DFT results

According to PET-MAD-S 1.6+D3(BJ) (machine-learned potential), Zr2TiSnN4Cl4 (space group #42) has an incompressibility of 47 GPa. According to PET-OMat-S (machine-learned potential), Ni4SiGeO8 (space group #216) has an incompressibility of 182 GPa. According to GGA-PBE, SrCa3 (space group #221) (remark: doubtful: differences from other cells or methods may come from unequal k-meshes, smearings or other settings) has an incompressibility of 16 GPa. According to PET-MAD-S 1.6+D3(BJ) (machine-learned potential), In2SeS (space group #160) has an incompressibility of 31 GPa. At the PET-OMat-S (machine-learned potential) level, Cu2ZnSnSTe3 (space group P1) shows an incompressibility of 50 GPa. At the PET-OMat-S (machine-learned potential) level, Li4AgCuBi2 (space group #160) shows an incompressibility of 42 GPa. According to SevenNet-l3i5 (machine-learned potential), Hf2TiC3 (space group Immm) has an incompressibility of 240 GPa. At the GGA-PBE level, Zr2O2TeS (space group #4) shows an incompressibility of 113 GPa. At the LDA level, Ta2NbC3 (space group #164) shows an incompressibility of 352 GPa. According to MACE-MPA-0 (machine-learned potential), Ti12AlIn3N4 (space group #229) has an incompressibility of 128 GPa. According to SevenNet-l3i5 (machine-learned potential), CsAlS2 (space group #15) has an incompressibility of 12 GPa. At the MACE-MPA-0+D3(BJ) (machine-learned potential) level, Mo3SSe3Te2 (space group #8) shows an incompressibility of 50 GPa. At the GGA-PBEsol level, Cd2Zn3Te5 (space group #119) shows an incompressibility of 47 GPa. At the PET-OMAD-S (machine-learned potential) level, Ga2AlPSb2 (space group #156) shows an incompressibility of 56 GPa. According to SevenNet-l3i5 (machine-learned potential), TiVGe4 (space group #22) has an incompressibility of 113 GPa. According to GGA-PBE, B2AsN (space group #115) has an incompressibility of 194 GPa. According to MACE-MPA-0 (machine-learned potential), Fe3Co2Ni (space group Cmmm) (remark: doubtful: it relaxed to a cell whose proportions differ from the given one's by over 8%) has an incompressibility of 193 GPa. At the PBE+D4 level, Cd4Se3S (space group #215) shows an incompressibility of 51 GPa. At the MACE-MPA-0 (machine-learned potential) level, Pb4SeS3 (space group #221) shows an incompressibility of 48 GPa. At the PET-OMat-S (machine-learned potential) level, Lu2VAsO8 (space group #119) shows an incompressibility of 137 GPa. At the AM05 level, Si7Ge (space group #215) shows an incompressibility of 90 GPa. According to GFN1-xTB (tight binding), Co2NiPtSi8 (space group P2/m) has an incompressibility of 128 GPa. According to SevenNet-l3i5 (machine-learned potential), Ti3Ge2Si4 (space group C222) has an incompressibility of 139 GPa. At the PET-MAD-S 1.6 (machine-learned potential) level, Na2Ga3 (space group #139) shows an incompressibility of 32 GPa.